According to r²SCAN, a (110) slab of gamma′-trinickel aluminide in Pm-3m (top layer NiAl, then 2 Ni) has an E_vac − EF of 4.3 eV.